First-principles data

With PBE+D3, we obtain for a silicon-on-nitrogen substitution (next to 1 Al and 3 Ga) in AlGa$_4$N$_3$P$_2$ in R3m (dopant: Si, 16.7%) a DOS within ~0.4 eV of E$_F$ of 0.091 states/eV per atom.